{"compound": "Mn2Zn5", "space_group": "C2/c", "system": "(100) surface, 11.7 Å film", "method": "DFT (r2SCAN)", "remark": "not the ground state", "surface energy per unit area [J m⁻²]": 1.17}
{"compound": "CaLa₂Pt₂", "space_group": "P4/mbm, #127", "method": "r2SCAN+SOC", "electronic DOS in a window of about ±0.2 eV centered on the Fermi energy [states/eV per atom]": 0.764}
{"compound": "cubic perovskite BaNbO3", "space_group": "Pm-3m", "system": "Na substituting for Nb, 1 in 8", "method": "r2SCAN+SOC", "remark": "doubtful", "energy of substitution [eV]": 0.27}
{"compound": "K₂AgVS₄ (0 1 0)", "space_group": "Fddd, #70", "system": "12.8 Å thick", "method": "HISS", "calculated band gap [eV]": 2.29}
{"compound": "In₅GaAl₃As₉", "space_group": "P1, #1", "system": "dopants on nearby sites", "method": "r2SCAN0", "calculated maximum gap around the Fermi energy [eV]": 2.029, "calculated energy gap between occupied and unoccupied states [eV]": 2.029}
{"compound": "MnFe₃ (1 1 0)", "space_group": "P4/mmm, #123", "system": "5.9 Å thick", "method": "DFT (r2SCAN)", "remark": "doubtful: it includes the strain energy of another functional's geometry", "surface energy per unit area [J m⁻²]": 2.62}
{"compound": "MnIr₃Al₂", "space_group": "P4/mmm, #123", "system": "neutral Al vacancy (VAl), 24-atom cell, μ_i = μ_i(pure element)", "method": "DFT (LDA)", "remark": "doubtful: it includes the strain energy of another functional's geometry", "formation enthalpy [eV]": 4.03}
{"compound": "PtPdTe3Se", "space_group": "P3m1", "system": "sheet, 2 layers", "method": "HSE06+D3(BJ)", "remark": "doubtful", "vacuum work function [eV]": 5.40}
{"compound": "W2SeTe3", "space_group": "P2/m", "system": "sheet, 1 layer", "method": "r2SCAN+rVV10", "calculated smallest valence-to-conduction band gap at the same k-point [eV]": 1.276}
{"compound": "Au₂Ag₈In (1 0 0)", "space_group": "C2/m, #12", "system": "14.2 Å thick", "method": "hybrid DFT (HSE06)", "remark": "doubtful: it includes the strain energy of another functional's geometry", "surface energy per unit area [J m⁻²]": 0.99}
{"compound": "Sc₃Hf₂NbN₆ (0 1 0)", "space_group": "C2/m, #12", "system": "4.7 Å thick", "method": "DFT (r2SCAN)", "surface energy per unit area [J m⁻²]": 3.18}
{"compound": "MgZrRh", "space_group": "P4/nmm", "method": "HSE12s", "calculated band gap [eV]": 0.00}
{"compound": "LaInZnSe₃", "space_group": "P2₁/m, #11", "method": "AM05", "remark": "doubtful: it includes the strain energy of another functional's geometry", "ΔH_f [eV atom⁻¹]": -1.06}
{"compound": "ordered Zr₀.₅Ti₀.₅Au₃", "space_group": "C2/m, #12", "system": "Na dopant on a Zr site (NaZr), site fraction 1/4", "method": "DFT (r2SCAN)", "energy of substitution [eV]": 1.22}
{"compound": "Mo2SSe2Te", "space_group": "P-6m2", "method": "r2SCAN+rVV10", "lattice parameter a [Å]": 3.325, "c lattice constant [Å]": 26.45}
{"compound": "TaNbMoWSe₈", "space_group": "Pm, #6", "method": "HSE06+D3(BJ)", "calculated band gap [eV]": 0.00}